First-principles data

DFT (PBEsol) predicts that ordered AlP₀.₄As₀.₆ (No. 8) (lattice parameters set to Ga₅P₂As₃ values) has a calculated VBM–CBM gap of 1.29 eV. PBE+D3(BJ) gives ordered AlP₀.₅As₀.₅ (No. 8) (remark: doubtful: it includes the strain energy of another functional's geometry) a structural energy difference relative to the Cc form of 0.58 meV per atom.